formula; space group; theory; remark; Sr2IrPtGa4–Sr2IrNiGa4 mixing energy (Amm2 endmembers as reference) [meV/atom]
Sr4Ir2NiPtGa8; Cm; LDA; doubtful: it includes the strain energy of another functional's geometry; 0.890